We ran scalar-relativistic r2SCAN on an isolated pair of neutral Zr and Nb atoms (lowest electronic state found, spin-unrestricted) and found that its net number of unpaired spins (0.3 Å apart) is 1, its net number of unpaired spins (0.4 Å apart) is 1, its net number of unpaired spins (0.45 Å apart) is 1, its net number of unpaired spins (0.5 Å apart) is 1, its net number of unpaired spins (0.6 Å apart) is 1 and its net number of unpaired spins (0.7 Å apart) is 1. We ran LAK on r2SCAN geometries on an O atom (bonded to 1 In, 1 Ga and 2 Zn; 3.19 Å from the defect) at interstitial H (charge -1; as H on metal; nearest metals Zn at 1.7 Å, Zn at 1.7 Å, In at 2.8 Å, Ga at 3.0 Å and Zn at 3.4 Å) in amorphous InGaZnO_x (In/Ga/Zn molar ratio 1/1/4) (remark: such values missed their lab check; a learned potential made the glass; usually not the lowest form at this charge) and found that its quadrupole coupling C_Q of ¹⁷O is 3.01 MHz. We ran ωB97M-V//ωB97X-D3(BJ) on gaseous HSCH2CH2S (remark: not checked against measurements) and found that its adiabatic ionization energy (the cation is rearranged) is 6.65 eV. We ran r2SCAN with HSE06 band edges on As incorporated on the Ga sublattice in α-gallium oxide (with the pure elements as reservoirs) (remark: not checked against measurements) and found that its formation energy with Fermi level in mid gap is 1.96 eV and its most stable charge with Fermi level in mid gap is 2 e.